Simulation summary

We ran ωB97M-V/SMD//B3LYP-D4 on the reaction of the OH⁻ anion with Ge(OH)3–OGe(OH)3 (model compound for GeO2) that cleaves the Ge–O linkage in water (microsolvated by 6 extra waters, 1 mol/L etchant, associative route) (remark: this method missed its lab check) and found that its electronic energy of the reactant complex relative to the separated reactants is -107.5 kJ/mol, its electronic energy of the first transition state relative to the separated reactants (Ge-O forms and H transfer) is -93.8 kJ/mol, its electronic energy of the intermediate relative to the separated reactants (adduct) is -124.8 kJ/mol, its electronic energy of the second transition state relative to the separated reactants (Ge-O breaks) is -89.0 kJ/mol and its electronic energy of the product complex relative to the separated reactants is -104.6 kJ/mol.